| Crystal | Case | Functional | Remark | Base-10 logarithm of the TiN(100)-to-SiO₂ uptake rate ratio at 250 °C |
|---|---|---|---|---|
| bare TiN(100) surface versus an amorphous SiO₂ surface with 4.1 OH per nm² | initial uptake of WF6 after the inhibitor bis(dimethylamino)dimethylsilane (100 Pa; a full layer wherever it stays), precursor at 10 Pa | transition-state theory on rev-vdW-DF2//r2SCAN+rVV10 (no better than guessing on published processes) | this method missed its lab check on sticking probabilities; first steps on ideal surfaces, not a film's selectivity; one patch of a glass that a learned potential made; the slab has a lower form; this approach missed its lab check on selectivity | 15.4 |